DFT results

HSE06 predicts that Ga incorporated on the Ge sublattice (site 1 of 2) in Y₈AuGe₅ (No. 82) (1 in every 10 substituted) has a density of states within about 0.4 eV of the Fermi level of 0.423 states/eV per atom.
r2SCAN predicts that a neutral Te-on-Se antisite in Pb2CdSe2Te (Immm) (30-atom cell) has a mean outward shift of the defect site's first shell of neighbours of 0.103 Å and a largest shift of a host atom of 0.123 Å.
BEEF-vdW predicts that In incorporated on the Ga sublattice in ordered CaGa₀.₅Al₀.₅ (No. 63) (1 in every 8 substituted) (remark: doubtful: it includes the strain energy of another functional's geometry) has a substitution energy of 0.3 eV.
GFN1-xTB (tight binding) gives Sb substituting for Nb in 1T-NbSe2 (P-3m1) (1 in 9) (remark: doubtful: it relaxed to a cell whose proportions differ from the given one's by over 8%) a density of states within about 0.4 eV of the Fermi level of 0.900 states/eV per atom.
r2SCAN gives a neutral Mg-on-Sc antisite in MgY₂Sc (No. 99) (simulation box of 32 atoms) a mean outward shift of the defect site's first shell of neighbours of -0.004 Å and a largest shift of a host atom of 0.082 Å.
r2SCAN gives Sc₃TiN₄ (No. 221) a lattice constant a of 4.434 Å.
rVV10 gives a neutral vacancy on the Cl sublattice (site 1 of 3) in SnCl₂ (No. 12) (simulation box of 27 atoms) a mean outward shift of the defect site's first shell of neighbours of -0.306 Å and a largest shift of a host atom of 0.762 Å.
r2SCAN+D3(BJ) predicts that the (10-10) surface of Cu11Al (P-62m) (7.6 Å film) has a surface energy of 2.4 J/m².